Relaxed structures from a DFT study of In on Hf's site next to Sc on Hf's site in HfO2 (P21/c)

They can include metastable forms, forms that only their symmetry keeps from distorting, and reference structures, such as a clean host or a free molecule. Many lattices were held, and may come from another functional. Learned potentials proposed many of the starting structures, and made any amorphous part.

A supercell with the defect (46 Hf, 1 In, 96 O and 1 Sc atoms, charge -1, net moment 1 μB), relaxed in HSE06:
144
Lattice="-4.2489 10.3633 -5.2169 4.2489 10.3633 5.2169 11.0918 -5.1816 -5.2374" pbc="T T T"
In 7.72 5.328 -8.944
O 6.161 6.513 -7.944
O 6.621 9.082 -7.765
O 6.612 3.791 -7.711
O 8.486 0.879 -7.055
O 8.483 11.264 -7.062
O 3.363 6.057 -7.036
Hf 5.109 4.999 -6.759
O 8.565 6.103 -6.836
Hf 5.076 10.144 -6.765
Hf 7.304 2.367 -6.321
Hf 2.188 7.555 -6.308
Sc 7.244 7.651 -6.316
O 9.004 -1.699 -6.028
O 3.912 3.474 -6.026
O 9.026 3.469 -6.021
O 3.89 8.649 -6.027
O -1.219 8.657 -6
O 9.015 8.715 -6.003
O 10.795 -3.879 -5.428
O 5.741 1.254 -5.351
O 10.854 1.253 -5.351
O 5.731 11.635 -5.352
O 10.853 11.606 -5.354
O 0.622 6.436 -5.338
O 5.695 6.434 -5.303
O 10.906 6.427 -5.346
O 0.629 11.62 -5.337
O 6.226 3.92 -5.117
O 1.098 9.11 -5.105
O 6.18 9.133 -5.107
O 8.138 6.765 -4.568
O 8.052 1.703 -4.437
O 2.919 6.907 -4.416
O -2.195 12.128 -4.388
O 2.939 12.083 -4.432
O 8.051 12.059 -4.446
Hf 4.652 2.81 -4.154
Hf 4.652 7.978 -4.153
Hf 9.761 7.992 -4.196
Hf 9.752 13.172 -4.152
Hf 9.789 -2.395 -4.141
Hf 9.755 2.805 -4.147
Hf -0.47 7.995 -4.129
Hf -0.485 13.16 -4.131
Hf 4.653 13.178 -4.15
Hf 6.873 0.211 -3.703
Hf 11.974 0.212 -3.708
Hf 1.758 5.395 -3.698
Hf 6.862 5.398 -3.735
Hf 11.995 5.411 -3.705
Hf 1.77 10.582 -3.701
Hf 6.864 10.576 -3.713
Hf 11.986 10.576 -3.714
Hf 6.88 15.766 -3.707
O 8.562 -0.893 -3.417
O 3.476 4.305 -3.415
O 8.567 4.277 -3.407
O 8.546 9.422 -3.398
O 3.481 9.499 -3.421
O 3.469 14.667 -3.408
O 8.577 14.669 -3.423
O -1.57 9.493 -3.335
O 10.419 6.518 -2.751
O 10.411 11.669 -2.751
O 5.301 1.334 -2.735
O 10.411 1.351 -2.739
O 0.197 6.514 -2.724
O 5.31 6.512 -2.721
O 0.208 11.691 -2.716
O 5.313 11.697 -2.742
O 5.305 16.879 -2.735
O 5.775 -1.336 -2.501
O 0.67 3.843 -2.497
O 5.787 3.848 -2.508
O 10.893 3.858 -2.516
O 0.728 9.014 -2.483
O 5.781 9.022 -2.502
O 10.894 9.03 -2.518
O 0.668 14.21 -2.493
O 5.783 14.21 -2.507
O 7.646 6.11 -1.885
O 2.502 0.871 -1.81
O 7.613 0.885 -1.827
O 2.507 6.038 -1.813
O 12.723 6.063 -1.838
O 2.516 11.24 -1.816
O 7.624 11.241 -1.836
O 2.506 16.423 -1.816
Hf 9.331 4.976 -1.556
Hf 4.213 -0.215 -1.527
Hf -0.897 4.957 -1.523
Hf 4.224 4.953 -1.529
Hf -0.801 10.099 -1.492
Hf 4.225 10.146 -1.538
Hf 9.331 10.136 -1.547
Hf -0.909 15.327 -1.526
Hf 4.221 15.333 -1.536
Hf 1.318 2.365 -1.07
Hf 6.437 2.379 -1.093
Hf 11.546 2.379 -1.105
Hf 1.348 7.532 -1.079
Hf 6.437 7.554 -1.095
Hf 11.555 7.562 -1.1
Hf 1.342 12.744 -1.086
Hf 6.456 12.742 -1.099
Hf 1.315 17.926 -1.084
O 3.048 3.455 -0.804
O 8.139 3.494 -0.801
O 13.24 3.48 -0.815
O 3.056 8.639 -0.809
O 8.138 8.662 -0.789
O 3.054 13.831 -0.804
O 4.877 6.435 -0.12
O 9.983 6.444 -0.135
O 4.888 11.622 -0.135
O 0.239 3.932 0.105
O 5.352 3.925 0.107
O 10.46 3.933 0.098
O 0.256 9.092 0.121
O 5.356 9.108 0.108
O 10.454 9.106 0.098
O 0.259 14.274 0.119
O 5.363 14.29 0.105
O 0.196 19.434 0.066
O 2.078 6.899 0.793
O 7.193 6.876 0.775
O 12.292 6.902 0.781
O 2.097 12.08 0.798
O 7.194 12.074 0.782
O 2.065 17.269 0.8
Hf 3.79 7.991 1.08
Hf 8.896 7.987 1.071
Hf 3.8 13.171 1.078
Hf 6.001 5.393 1.524
Hf 6.009 10.579 1.517
O 2.618 4.332 1.801
O 2.61 9.489 1.805
O 7.715 9.476 1.815
O 2.615 14.67 1.806
O 4.452 6.529 2.486
O 4.455 11.693 2.467
O 4.923 9.034 2.71
Hf 3.351 10.153 3.69
